Calculated properties

Calculations on the (100) surface of CaMgPt2Al (I-4m2) (12.3 Å film) with r²SCAN yield a work function of 3.64 eV.